DFT results

crystal & case & functional & remark & result \\
\hline
Ru(chd)(CO)2 adsorbed on Ru(10-15) & chd: 1,3-cyclohexadiene & optB88-vdW//rev-vdW-DF2 & the same calculation in rev-vdW-DF2 missed its lab check; some starts fell apart, so it may be short-lived & formation energy taking Ru(s), CH₄(g), H₂O(g) and H₂(g) as the reference states 5.53 eV \\
SiHF2 adsorbed on Mo(321) & - & r2SCAN+rVV10//rev-vdW-DF2 & the same calculation in rev-vdW-DF2 missed its lab check & formation energy referenced to gas-phase HF, SiH₄ and H₂ -5.00 eV \\